ωB97M-V//r2SCAN+rVV10 predicts that the etch step (*Ge)2(*SiH)SiF + HF(g) + H2O(g) → (*Ge)(*SiH)SiF2 + *GeH + H2O(g) (HF breaking the Si-Ge back bond, with H2O as the proton's relay; Ge in place of two of the site's Si neighbours) on H-terminated Si(100)-(2×1), one H per dimer atom (simulation cell with a 1.18 nm² cross-section parallel to the surface) (remark: r2SCAN+rVV10 missed its lab check on barriers; a higher saddle may lie on the way; the saddle covers only a later part of the step) has a ΔE‡ relative to the adsorbed state of 1.25 eV and a saddle-point energy relative to the separated reactants of 0.40 eV.